| Formula | Symmetry | Theory | Result |
|---|---|---|---|
| KLiZnO2 | C2/m | DFT-r2SCAN | root-mean-square displacement of potassium atoms along a at 298 K 0.125 Å; root-mean-square displacement of potassium atoms along b at 298 K 0.124 Å; root mean square atomic displacement (K, ∥ c, 298 K) 0.118 Å; root-mean-square displacement of lithium atoms along a at 298 K 0.099 Å; root-mean-square displacement of lithium atoms along b at 298 K 0.094 Å; root mean square atomic displacement (Li, ∥ c, 298 K) 0.111 Å |
| Mg(VO)2(PO4)2 | No. 14 | r²SCAN+U | root-mean-square displacement of magnesium atoms along a at 298 K 0.081 Å; root-mean-square displacement of magnesium atoms along b at 298 K 0.073 Å; root mean square atomic displacement (Mg, ∥ c, 298 K) 0.084 Å; root-mean-square displacement of vanadium atoms along a at 298 K 0.061 Å; root-mean-square displacement of vanadium atoms along b at 298 K 0.063 Å; root mean square atomic displacement (V, ∥ c, 298 K) 0.067 Å |
| CaMg2TeO6 | No. 146 | DFT-r2SCAN | root mean square atomic displacement (Ca, ∥ c, 298 K) 0.080 Å; Ca RMS displacement ⊥ c at 298 K 0.075 Å; root mean square atomic displacement (Mg, ∥ c, 298 K) 0.081 Å; Mg RMS displacement ⊥ c at 298 K 0.074 Å; root mean square atomic displacement (Te, ∥ c, 298 K) 0.056 Å; Te RMS displacement ⊥ c at 298 K 0.054 Å |
| ScNiAl2 | Cmcm | DFT-r2SCAN | root-mean-square displacement of scandium atoms along a at 298 K 0.080 Å; root-mean-square displacement of scandium atoms along b at 298 K 0.072 Å; root mean square atomic displacement (Sc, ∥ c, 298 K) 0.081 Å; root-mean-square displacement of nickel atoms along a at 298 K 0.066 Å; root-mean-square displacement of nickel atoms along b at 298 K 0.077 Å; root mean square atomic displacement (Ni, ∥ c, 298 K) 0.071 Å |
| Zr2FePtBi2 | No. 122 | DFT-r2SCAN | root mean square atomic displacement (Zr, ∥ c, 298 K) 0.070 Å; Zr RMS displacement ⊥ c at 298 K 0.070 Å; root mean square atomic displacement (Fe, ∥ c, 298 K) 0.070 Å; Fe RMS displacement ⊥ c at 298 K 0.071 Å; root mean square atomic displacement (Pt, ∥ c, 298 K) 0.069 Å; Pt RMS displacement ⊥ c at 298 K 0.068 Å |
| Y2Si3O3N4 | No. 113 | DFT-r2SCAN | root mean square atomic displacement (N, ∥ c, 298 K) 0.071 Å; N RMS displacement ⊥ c at 298 K 0.080 Å |
| SrCu6P2 | No. 123 | DFT-r2SCAN | root mean square atomic displacement (Sr, ∥ c, 298 K) 0.106 Å; Sr RMS displacement ⊥ c at 298 K 0.101 Å; root mean square atomic displacement (Cu, ∥ c, 298 K) 0.112 Å; Cu RMS displacement ⊥ c at 298 K 0.117 Å; root mean square atomic displacement (P, ∥ c, 298 K) 0.112 Å; P RMS displacement ⊥ c at 298 K 0.092 Å |
| In2TeSe | No. 187 | r²SCAN+rVV10 | root mean square atomic displacement (In, ∥ c, 298 K) 0.145 Å; In RMS displacement ⊥ c at 298 K 0.124 Å; root mean square atomic displacement (Te, ∥ c, 298 K) 0.149 Å; Te RMS displacement ⊥ c at 298 K 0.117 Å; root mean square atomic displacement (Se, ∥ c, 298 K) 0.138 Å; Se RMS displacement ⊥ c at 298 K 0.113 Å |
| Ba2CaCuGa2F14 | No. 15 | DFT-r2SCAN | root-mean-square displacement of barium atoms along a at 298 K 0.094 Å; root-mean-square displacement of barium atoms along b at 298 K 0.099 Å; root mean square atomic displacement (Ba, ∥ c, 298 K) 0.102 Å; root-mean-square displacement of calcium atoms along a at 298 K 0.098 Å; root-mean-square displacement of calcium atoms along b at 298 K 0.086 Å; root mean square atomic displacement (Ca, ∥ c, 298 K) 0.083 Å |
| CrPSe3S | C2/m | r²SCAN+rVV10 | root-mean-square displacement of selenium atoms along a at 298 K 0.107 Å; root-mean-square displacement of selenium atoms along b at 298 K 0.115 Å; root mean square atomic displacement (Se, ∥ c, 298 K) 0.125 Å; root-mean-square displacement of sulfur atoms along a at 298 K 0.094 Å; root-mean-square displacement of sulfur atoms along b at 298 K 0.104 Å; root mean square atomic displacement (S, ∥ c, 298 K) 0.111 Å |
| brownmillerite-type La2Co2O5 | - | r²SCAN+U | root-mean-square displacement of oxygen atoms along a at 298 K 0.119 Å; root-mean-square displacement of oxygen atoms along b at 298 K 0.101 Å; root mean square atomic displacement (O, ∥ c, 298 K) 0.102 Å |
| ZrS2 | R-3m | r²SCAN+rVV10 | root mean square atomic displacement (Zr, ∥ c, 298 K) 0.124 Å; Zr RMS displacement ⊥ c at 298 K 0.076 Å; root mean square atomic displacement (S, ∥ c, 298 K) 0.089 Å; S RMS displacement ⊥ c at 298 K 0.084 Å |
| BaCa2P2 | No. 164 | r²SCAN+rVV10 | root mean square atomic displacement (Ba, ∥ c, 298 K) 0.104 Å; Ba RMS displacement ⊥ c at 298 K 0.109 Å; root mean square atomic displacement (Ca, ∥ c, 298 K) 0.105 Å; Ca RMS displacement ⊥ c at 298 K 0.103 Å; root mean square atomic displacement (P, ∥ c, 298 K) 0.104 Å; P RMS displacement ⊥ c at 298 K 0.100 Å |
| RbIn3Cr2O8(OH)6 | No. 166 | DFT-r2SCAN | root mean square atomic displacement (Rb, ∥ c, 298 K) 0.098 Å; Rb RMS displacement ⊥ c at 298 K 0.143 Å; root mean square atomic displacement (In, ∥ c, 298 K) 0.105 Å; In RMS displacement ⊥ c at 298 K 0.085 Å; root mean square atomic displacement (Cr, ∥ c, 298 K) 0.084 Å; Cr RMS displacement ⊥ c at 298 K 0.102 Å |
| Ca3ZnON2 | No. 123 | DFT-r2SCAN | root mean square atomic displacement (Ca, ∥ c, 298 K) 0.075 Å; Ca RMS displacement ⊥ c at 298 K 0.078 Å; root mean square atomic displacement (Zn, ∥ c, 298 K) 0.072 Å; Zn RMS displacement ⊥ c at 298 K 0.089 Å; root mean square atomic displacement (O, ∥ c, 298 K) 0.075 Å; O RMS displacement ⊥ c at 298 K 0.093 Å |
| ZrTi2O6 | No. 8 | DFT-r2SCAN | root-mean-square displacement of oxygen atoms along a at 298 K 0.081 Å; root-mean-square displacement of oxygen atoms along b at 298 K 0.090 Å; root mean square atomic displacement (O, ∥ c, 298 K) 0.083 Å |
| CdSO4·H2O | P21/c | DFT-r2SCAN | root-mean-square displacement of cadmium atoms along a at 298 K 0.100 Å; root-mean-square displacement of cadmium atoms along b at 298 K 0.113 Å; root mean square atomic displacement (Cd, ∥ c, 298 K) 0.114 Å; root-mean-square displacement of hydrogen atoms along a at 298 K 0.158 Å; root-mean-square displacement of hydrogen atoms along b at 298 K 0.160 Å; root mean square atomic displacement (H, ∥ c, 298 K) 0.180 Å |
| BeSO4 (beryllium sulfate) | No. 82 | DFT-r2SCAN | root mean square atomic displacement (Be, ∥ c, 298 K) 0.088 Å; Be RMS displacement ⊥ c at 298 K 0.089 Å; root mean square atomic displacement (S, ∥ c, 298 K) 0.076 Å; S RMS displacement ⊥ c at 298 K 0.076 Å; root mean square atomic displacement (O, ∥ c, 298 K) 0.105 Å; O RMS displacement ⊥ c at 298 K 0.097 Å |
| HgCdTe2 | No. 156 | r²SCAN+rVV10 | root mean square atomic displacement (Hg, ∥ c, 298 K) 0.204 Å; Hg RMS displacement ⊥ c at 298 K 0.203 Å; root mean square atomic displacement (Cd, ∥ c, 298 K) 0.165 Å; Cd RMS displacement ⊥ c at 298 K 0.164 Å; root mean square atomic displacement (Te, ∥ c, 298 K) 0.146 Å; Te RMS displacement ⊥ c at 298 K 0.146 Å |
| CaIr2O6 | No. 62 | DFT-r2SCAN | root-mean-square displacement of calcium atoms along a at 298 K 0.082 Å; root-mean-square displacement of calcium atoms along b at 298 K 0.072 Å; root mean square atomic displacement (Ca, ∥ c, 298 K) 0.069 Å; root-mean-square displacement of iridium atoms along a at 298 K 0.052 Å; root-mean-square displacement of iridium atoms along b at 298 K 0.051 Å; root mean square atomic displacement (Ir, ∥ c, 298 K) 0.054 Å |
| Ba3ScRhO6 | No. 167 | DFT-r2SCAN | root mean square atomic displacement (O, ∥ c, 298 K) 0.079 Å; O RMS displacement ⊥ c at 298 K 0.085 Å |
| K2SnO2 | No. 19 | DFT-r2SCAN | root-mean-square displacement of potassium atoms along a at 298 K 0.155 Å; root-mean-square displacement of potassium atoms along b at 298 K 0.138 Å; root mean square atomic displacement (K, ∥ c, 298 K) 0.137 Å; root-mean-square displacement of tin atoms along a at 298 K 0.109 Å; root-mean-square displacement of tin atoms along b at 298 K 0.110 Å; root mean square atomic displacement (Sn, ∥ c, 298 K) 0.107 Å |
| anti-Ruddlesden-Popper Na4OI2 | - | DFT-r2SCAN | root mean square atomic displacement (Na, ∥ c, 298 K) 0.149 Å; Na RMS displacement ⊥ c at 298 K 0.148 Å; root mean square atomic displacement (O, ∥ c, 298 K) 0.122 Å; O RMS displacement ⊥ c at 298 K 0.109 Å; root mean square atomic displacement (I, ∥ c, 298 K) 0.139 Å; I RMS displacement ⊥ c at 298 K 0.137 Å |
| EuMgH4 | No. 36 | DFT-r2SCAN | root-mean-square displacement of hydrogen atoms along a at 298 K 0.161 Å; root-mean-square displacement of hydrogen atoms along b at 298 K 0.190 Å; root mean square atomic displacement (H, ∥ c, 298 K) 0.168 Å |
| Zr4SiN2 | Cmcm | DFT-r2SCAN | root-mean-square displacement of zirconium atoms along a at 298 K 0.059 Å; root-mean-square displacement of zirconium atoms along b at 298 K 0.060 Å; root mean square atomic displacement (Zr, ∥ c, 298 K) 0.061 Å; root-mean-square displacement of silicon atoms along a at 298 K 0.061 Å; root-mean-square displacement of silicon atoms along b at 298 K 0.071 Å; root mean square atomic displacement (Si, ∥ c, 298 K) 0.077 Å |
| δ-NbNi3 | - | DFT-r2SCAN | root-mean-square displacement of niobium atoms along a at 298 K 0.062 Å; root-mean-square displacement of niobium atoms along b at 298 K 0.060 Å; root mean square atomic displacement (Nb, ∥ c, 298 K) 0.061 Å; root-mean-square displacement of nickel atoms along a at 298 K 0.069 Å; root-mean-square displacement of nickel atoms along b at 298 K 0.067 Å; root mean square atomic displacement (Ni, ∥ c, 298 K) 0.068 Å |
| Ti5TaC6 | No. 12 | DFT-r2SCAN | root-mean-square displacement of titanium atoms along a at 298 K 0.051 Å; root-mean-square displacement of titanium atoms along b at 298 K 0.050 Å; root mean square atomic displacement (Ti, ∥ c, 298 K) 0.050 Å; root-mean-square displacement of tantalum atoms along a at 298 K 0.046 Å; root-mean-square displacement of tantalum atoms along b at 298 K 0.046 Å; root mean square atomic displacement (Ta, ∥ c, 298 K) 0.046 Å |
| LiHgPO4 | No. 113 | r²SCAN+rVV10 | root mean square atomic displacement (Li, ∥ c, 298 K) 0.116 Å; Li RMS displacement ⊥ c at 298 K 0.115 Å; root mean square atomic displacement (Hg, ∥ c, 298 K) 0.106 Å; Hg RMS displacement ⊥ c at 298 K 0.095 Å; root mean square atomic displacement (P, ∥ c, 298 K) 0.091 Å; P RMS displacement ⊥ c at 298 K 0.082 Å |
| C4H12O14P2Zn | No. 2 | r²SCAN+rVV10 | root-mean-square displacement of carbon atoms along a at 298 K 0.138 Å; root-mean-square displacement of carbon atoms along b at 298 K 0.146 Å; root mean square atomic displacement (C, ∥ c, 298 K) 0.131 Å; root-mean-square displacement of phosphorus atoms along a at 298 K 0.099 Å; root-mean-square displacement of phosphorus atoms along b at 298 K 0.092 Å; root mean square atomic displacement (P, ∥ c, 298 K) 0.114 Å |
| Sr2YMoO6 double perovskite | - | r²SCAN+U | root-mean-square displacement of strontium atoms along a at 298 K 0.088 Å; root-mean-square displacement of strontium atoms along b at 298 K 0.092 Å; root mean square atomic displacement (Sr, ∥ c, 298 K) 0.089 Å; root-mean-square displacement of yttrium atoms along a at 298 K 0.063 Å; root-mean-square displacement of yttrium atoms along b at 298 K 0.065 Å; root mean square atomic displacement (Y, ∥ c, 298 K) 0.064 Å |
| rutile MgF2 | P42/mnm | DFT-r2SCAN | root mean square atomic displacement (Mg, ∥ c, 298 K) 0.069 Å; Mg RMS displacement ⊥ c at 298 K 0.079 Å; root mean square atomic displacement (F, ∥ c, 298 K) 0.082 Å; F RMS displacement ⊥ c at 298 K 0.095 Å |
| Cr3AlB4 | No. 47 | DFT-r2SCAN | root-mean-square displacement of chromium atoms along a at 298 K 0.048 Å; root-mean-square displacement of chromium atoms along b at 298 K 0.050 Å; root mean square atomic displacement (Cr, ∥ c, 298 K) 0.051 Å; root-mean-square displacement of aluminum atoms along a at 298 K 0.068 Å; root-mean-square displacement of aluminum atoms along b at 298 K 0.065 Å; root mean square atomic displacement (Al, ∥ c, 298 K) 0.052 Å |